rev-vdW-DF2 run on solid Pr(C5H4SiMe3)3 (C5H4SiMe3 has SMILES C[Si](C)(C)c1cc[cH-]c1), orthorhombic molecular crystal in Pbca with 8 formula units in the unit cell finished: average Pr-C bond distance = 2.797 Å, intermolecular d_min(C···H) = 2.69 Å, shortest intermolecular d(H···H) = 2.21 Å, shortest intermolecular d(C···C) = 3.46 Å